Task: estimate the r2SCAN with HSE06 band edges result for the V<sub>Mo</sub> defect in double perovskite Ba<sub>2</sub>MgMoO<sub>6</sub>.
Answer: zero-phonon transition energy for electron capture by the q = +2 defect 1.83 eV, d<sub>FC</sub> (electron capture, initial charge state +2) 0.97 eV, average vibrational quantum for electron capture by a centre of charge +2 64 meV, Huang–Rhys factor (lower bound) for electron capture in the +2 charge state 15.2, classical barrier for nonradiative electron capture in the +2 charge state 0.19 eV and luminescence band maximum for radiative capture of an electron by the defect with charge +2 0.86 eV

Q: What does HSE06 give for B on Mo's site in 2H-MoS2 in P63/mmc (remark: further charges may be stable)?
A: The zero-phonon transition energy for electron capture by the q = 0 defect is 1.03 eV, the d<sub>FC</sub> (electron capture, initial charge state 0) is 0.05 eV, the luminescence band maximum for radiative capture of an electron by the defect with charge 0 is 0.97 eV and the spectral width of the emission at T = 300 K (e⁻ capture, initial q = 0) is 0.12 eV.